Simulation summary

With DFT (r2SCAN), we obtain for a (110)-oriented surface of Fe₄ZrHf₃ in #123 (6.6 Å thick film) a net magnetic moment μ of 0.58 μB per atom.